First-principles data

Crystal & Symmetry & Case & Method & DOS within ~0.4 eV of EF [states/eV per atom] \\
\hline
Ba₄BiO₆ & R3̄c & -1.2% isotropic strain within the (101̄0) plane & optPBE-vdW & 0.236 \\